Simulation summary

* a-Si:H (10% H, H$_{12}$Si$_{108}$ cell), reaction Si-H + HF → Si-F + H2 of one molecule with one Si-H bond, at a 1.5 Å bond chosen as representative, where the Si under attack has one H neighbor at 1.50 Å and three Si at 2.35, 2.36 and 2.36 Å, and the leaving H is bound to 1 Si: r²SCAN on r²SCAN+rVV10 geometries (remark: not checked against measurements; a learned potential made the glass; some cells of the glass have a lower form) encounter complex energy relative to the infinitely separated molecule and glass -0.08 eV
* InGaZnO$_{4}$ in the amorphous phase, Ga atom (bonded to 5 O; 3.37 Å from the defect) at an O vacancy holding two H (charge +2; as one H on metal and a hydroxyl; the missing O was bonded to 3 In and 1 Zn; nearest metals In at 2.0 Å, In at 2.3 Å, In at 2.4 Å, Zn at 2.4 Å and Zn at 3.0 Å): LAK on r²SCAN geometries (remark: such values missed their lab check; a learned potential made the glass) ⁷¹Ga quadrupole coupling constant (C_Q) -22.9 MHz